Simulation summary

| Compound | Symmetry | Case | Theory | Remark | E_surf [J/m^2] |
|---|---|---|---|---|---|
| Ca2Zn3In(010) slab | Cm | 6.8 Å film | r²SCAN | - | 1.0 |
| ordered BaSn0.5Ge0.5(010) slab | Amm2 | 10.3 Å film | HSE06 | doubtful: it includes the strain energy of another functional's geometry | 0.7 |
| NbRhNi(010) slab | Amm2 | 7.2 Å film | r²SCAN+rVV10 | - | 3.0 |
| NbRhPt3(001) slab | Cmcm | 5.8 Å film | GGA-PBEsol | - | 2.7 |
| Mo3IrPt2(100) slab | P2/m | 4.9 Å film | r²SCAN+D3(BJ) | - | 2.9 |
| SrZnGa2(001) slab | Cmcm | 10.1 Å film | PET-OMAD-S (machine-learned potential) | - | 0.9 |
| BaGaAl(11-20) slab | P-6m2 | 4.4 Å film | HSE06 | doubtful: it includes the strain energy of another functional's geometry | 0.7 |
| ordered Rb0.8K0.2F(100) slab | I4/m | 8.8 Å film | rev-vdW-DF2 | doubtful: it includes the strain energy of another functional's geometry | 0.4 |
| TaPt(110) slab | P4/mmm | 17.8 Å film | r²SCAN | - | 2.8 |
| La3N2S | P-3m1 | (11-20) surface, 5.7 Å film | GGA-PBEsol | - | 1.4 |
| TiPt3 | I4/mmm | (100) surface, 3.9 Å film | HSE06 | doubtful: it includes the strain energy of another functional's geometry | 2.3 |
| Ru2Al3(101) slab | I4/mmm | 12.0 Å film | BLYP | - | 1.9 |
| YbPtGe | Pnma | (001) surface, 14.9 Å film | HSE06 | doubtful: it includes the strain energy of another functional's geometry | 1.2 |
| Ti3Sb | I4/mcm | (101) surface, 9.3 Å film | r²SCAN | - | 1.6 |
| RbLi2F3(100) slab | I4/mmm | 7.7 Å film | r²SCAN+D3(BJ)-ATM | - | 0.6 |
| Pd8SbTe2 | C2/m | (100) surface, 21.4 Å film | r²SCAN | - | 0.5 |